Calculated properties

Calculations on Nb on Zr's site in monoclinic ZrO2 (P21/c) (charge 0, spin 1/2, about C1 symmetry, nucleus: Nb with 7 O at 2.00 to 2.27 Å, part of the defect and with the most spin) with DD-PBE0 on HSE06 geometries (remark: not checked against measurements) yield a ⁹³Nb quadrupolar coupling constant (CQ) of 125 MHz.

With PBEsol on HSE06 geometries, we obtain for the Nb-vacancy pair (Nb_{Hf}–V_{O}) in monoclinic hafnium(IV) oxide (#14) (charge -2, spin 1/2, on the O site with 4 Hf at a mean 2.20 Å, about C1 symmetry, nucleus: Nb with 6 O at 2.08 to 2.36 Å, part of the defect and with the most spin) (remark: not checked against measurements) a ⁹³Nb quadrupolar coupling constant (CQ) of -32.4 MHz.